Calculated properties

compound & case & method & remark & result \\
\hline
α-cristobalite SiO$_{2}$(101) with 4.9 Q³ silanols/nm² & surface O atom (bonded to Si, and to Ti of the adsorbate; 0.3 Å below the adsorbate-free surface's top heavy atom) beside the adsorbed product of the step O-SiMe3* + Ti(OiPr)4 → O-Ti(OiPr)3* + SiMe3(OiPr) (earlier: SiMe3(NMe2) binds at O-H and loses NMe2 as HNMe2), surface coverage 0.61 nm⁻² & r2SCAN on r2SCAN+rVV10 geometries & the product may have lower forms & ground-state q$_{Bader}$(O) -1.42 e; Bader charge on O in the core-hole state, including the charge of the hole -0.83 e \\
bare Ru(0001) & band of the O-C stretch of CH2 bonded to O and Ru (mixed with the wag of CH2 bonded to O and Ru; one mode per cell) at the reacting site after the step OMe* → H2C=O* + H* (earlier: OMe is adsorbed alone), 1.0 nm² cell & DFT-PBEsol & not checked against measurements; the product may have lower forms & out-of-plane IR intensity per cell 1.8 km/mol \\
non-crystalline In–Ga–Zn oxide with [In]:[Ga]:[Zn] = 5:1:6 & O atom (bonded to 2 In and 1 Ga; 1.58 Å from the defect) at interstitial H (charge +1; as a hydroxyl; nearest metals Zn at 2.4 Å, Zn at 2.4 Å, In at 2.6 Å, Ga at 2.7 Å and In at 2.9 Å) & HSE06 on r2SCAN geometries & such values missed their lab check; a learned potential made the glass & ¹⁷O C_Q 3.20 MHz \\
bixbyite lanthana & point defect W$_{La}$, 24d site, 6-fold O coordination, mean distance 2.45 Å & G0W0@r2SCAN + r2SCAN relaxation energies & spin-orbit coupling matters here, and is left out; less sure for a partly filled d or f shell; r2SCAN misplaces the host's 4f levels; the host's gap may be too narrow; not converged with the cell's size; not checked against measurements & ε(2+/3+) − E$_{v}$ 3.39 eV; ε(1+/2+) − E$_{v}$ 3.73 eV; ε(0/1+) − E$_{v}$ 4.19 eV \\
SiO2 on GaN(1-100) & N atom (bonded to 1 Si at 1.78 Å and 3 Ga at 1.88 to 1.96 Å; 1.9 Å from the defect's centre; 0.9 Å into the GaN from the interface) at a Ga dangling bond (backed by three N) (charge +1; 1.0 Å into the GaN from the interface) in a stack & r2SCAN ΔSCF on HSE06 geometries & atoms' shifts narrowly missed their lab check; one small model of the interface & ΔE$_{B}$(N 1s) with respect to the mean E$_{B}$ inside the GaN without the defect 1.05 eV \\
cuprite (copper(I) oxide) & K hopping between interstitial positions, path: the lowest for long-range travel, charge +1 & DFT-r2SCAN & a rival form or path lies close; not checked against measurements & migration energy E$_{m}$ at ΔV/V$_{0}$ = -1.5% (hydrostatic) 0.170 eV; migration energy E$_{m}$ at ΔV/V$_{0}$ = +1.5% (hydrostatic) 0.454 eV; activation energy for migration in the most favorable orientation, (001) biaxial strain of +2% 0.237 eV; minimum hopping barrier among orientations at ε = -1% under uniaxial stress σ ∥ [110] 0.288 eV; minimum hopping barrier among orientations at ε = +1% under uniaxial stress σ ∥ [110] 0.263 eV \\
amorphous In-Ga oxide (In:Ga = 1:5) & O atom (bonded to 3 Ga; 3.73 Å from the defect) at an O vacancy (charge +2; the missing O was bonded to 3 Ga; nearest metals Ga at 2.0 Å, Ga at 2.0 Å, Ga at 2.3 Å, Ga at 2.8 Å and Ga at 3.0 Å) & DFT-r2SCAN & not checked against measurements; a learned potential made the glass; without the cell's charged background, about 0.2 eV higher per unit of positive charge; with the core hole its sign may differ & O 1s binding energy shift without final-state effects, relative to the O average in the defect-free film -0.04 eV; O 1s binding energy shift in the initial-state approximation, relative to the same atom without the defect 0.42 eV \\
Cu5 cluster adsorbed on clean InP(110) & lowest-energy geometry found, no chemical reaction with the support & rev-vdW-DF2 & the same calculation in r2SCAN+rVV10 missed its lab check; may include a change of the surface itself; an atom lies within the surface; includes a change of depth between the clusters; rests on an intact structure that is metastable against reacting with the surface & ΔE of fission into supported clusters of size 3 and 2 0.26 eV \\
substitutional Pd on the Al sublattice at the (211) twin boundary in θ-CuAl$_{2}$ & solute coverage of one atom per 0.74 nm² & RPBE & not checked against measurements & solute-induced change in the work of separation per solute atom in the Rice-Wang model, lowest-energy site on either fracture surface (negative = embrittling) -0.09 eV \\
amorphous In-Ga oxide (In:Ga = 2:1) & O atom (bonded to 4 In; 3.90 Å from the defect) at interstitial H (charge +1; as a hydroxyl; nearest metals In at 2.3 Å, In at 2.5 Å, In at 2.8 Å, In at 2.8 Å and In at 2.8 Å) & HSE06 on r2SCAN geometries & such values missed their lab check; a learned potential made the glass & ¹⁷O C_Q -3.59 MHz \\
cubic (B1) AlN with 8.33% cation-site Ti and 8.33% anion-site C substitution & no applied stress, one SQS realization with cell contents Al$_{44}$Ti$_{4}$C$_{4}$N$_{44}$ & HSE06 on r2SCAN+rVV10 geometries & the same calculation in r2SCAN+rVV10 missed its lab check & relative energy (wurtzite phase = 0) 243.0 meV per formula unit \\
clean β-Ga$_{2}$O$_{3}$(010) slab & C atom (bonded to H and 2 C, and to Ga of the surface) of intact adsorbed acetylacetone (enol), surface coverage 0.73 nm⁻² & r2SCAN ΔSCF on r2SCAN+rVV10 geometries & not checked against measurements; the surface is metastable, as it has a lower form; at best metastable, as a reacted form is lower; a bond of the surface opens & C 1s binding energy shift relative to C bonded to H and 2 C in gas-phase acetylacetone -0.18 eV; initial-state part of the C 1s shift (relative to C bonded to H and 2 C in gaseous Hacac) 1.27 eV; final-state (screening) part of the C 1s shift (relative to C bonded to H and 2 C in gaseous Hacac) -1.45 eV \\